Al<sub>4</sub>Cu<sub>3</sub>Ag<sub>2</sub>Ti [Cm], Cd<sub>Ag</sub> (13-fold site), 1-in-6 replacement / r²SCAN+SOC (remark: doubtful: it includes the strain energy of another functional's geometry) / substitution energy E<sub>sub</sub>: 0.37 eV
FeCsF<sub>4</sub> [P4/nmm], Rb<sub>Cs</sub> (site 2 of 2), 1-in-4 replacement / GAM (remark: not the ground state) / substitution energy E<sub>sub</sub>: 0.05 eV
Zn<sub>2</sub>Au<sub>4</sub>LaMg [R-3m], Li<sub>Mg</sub>, 1-in-4 replacement / PBEsol (remark: doubtful) / substitution energy E<sub>sub</sub>: 0.02 eV
AuAg5In2 [Pbam], Cu substituting for Ag (site 3 of 3), 1 in 20 / PBEsol / substitution energy E<sub>sub</sub>: 0.31 eV
AlGa<sub>2</sub>AsSb<sub>2</sub> [Pm], Mg<sub>Ga</sub> (site 1 of 4), 1-in-8 replacement / r²SCAN / substitution energy E<sub>sub</sub>: 0.57 eV
WZnN<sub>2</sub> [P6<sub>3</sub>mc], Bi<sub>W</sub>, 1-in-8 replacement / HSE06 (remark: doubtful: it includes the strain energy of another functional's geometry) / substitution energy E<sub>sub</sub>: 9.36 eV
RuY<sub>3</sub>Mg<sub>7</sub> [P6<sub>3</sub>/mmc], Ir<sub>Ru</sub>, 1-in-4 replacement / vdW-DF2 / substitution energy E<sub>sub</sub>: -1.10 eV
Mo<sub>2</sub>CrCN<sub>2</sub> [P-6m2], S<sub>N</sub>, 1-in-8 replacement / optB88-vdW (remark: doubtful: it includes the strain energy of another functional's geometry) / substitution energy E<sub>sub</sub>: 1.24 eV